## Mg3VO4 (Pm-3m)
SCAN results
largest atomic spin magnetic moment: 2.548 μ_B

## RuAgCu2, (11-20) film, roughly 8 angstroms thick
HISS results
remark: doubtful
largest atomic spin magnetic moment: 1.653 μ_B

## Mn2ZrWO8 (Cmmm), (010) face, 10.5 Å thick film
r2SCAN+rVV10 results
remark: not the ground state
largest atomic spin magnetic moment: 3.475 μ_B

## wurtzite MgSe (P63mc), C substituting for Se, 1 in 24
PBEsol+D3 results
remark: doubtful: differences from other cells or methods may come from unequal k-meshes, smearings or other settings
largest atomic spin magnetic moment: 1.226 μ_B

## HgMnO3 (R-3)
r2SCAN+rVV10 results
largest atomic spin magnetic moment: 2.612 μ_B

## Mg2Cr2Fe4B7C (Fmmm), pair in the close arrangement
DFT-r2SCAN results
largest atomic spin magnetic moment: 1.599 μ_B

## Mn2GaGe (I4mm)
DFT-PBEsol results
remark: doubtful
largest atomic spin magnetic moment: 0.000 μ_B

## CrCdO6I (P312), (11-20) face, 5.1 Å thick film
DFT-PBEsol results
remark: not the ground state
largest atomic spin magnetic moment: 0.766 μ_B

## Fe2Pd8Ag (C2/m), (100) face, 19.8 Å thick film
DFT-r2SCAN results
remark: doubtful: the result may have an error that comes from the set-up or the analysis
largest atomic spin magnetic moment: 3.628 μ_B

## Cs2MoF6 (P-3m1), Ba(Cs) center, 1 out of 6
rVV10 results
remark: doubtful: the cell's symmetry or starting geometry may have kept it from a lower structure
largest atomic spin magnetic moment: 1.940 μ_B

## CaPS3, Ge(P) center in a sheet, 1 out of 6
DFT-PBEsol results
remark: doubtful: the cell's symmetry or starting geometry may have kept it from a lower structure
largest atomic spin magnetic moment: 0.095 μ_B

## RuIrCo (I4mm)
DFT-r2SCAN results
remark: doubtful
largest atomic spin magnetic moment: 1.841 μ_B